Simulation summary

Compound	Symmetry	System	Functional	Remark	Result
GaYN2	P3m1	in the InGaN2 lattice	HSEsol	-	computed band gap 2.22 eV
In5Te3S2	I4/mmm	-	PET-MAD-S 1.6 (machine-learned potential)	-	volume 27.3 Å³/atom
WTaS4	-	freestanding sheet, +1.5% equibiaxial in-plane strain	PET-MAD-S 1.6 (machine-learned potential)	without LO-TO splitting	top optical phonon 387 cm-1
Cd8YCs	C2/m	-	PET-OMat-S (machine-learned potential)	without LO-TO splitting	top optical phonon 144 cm-1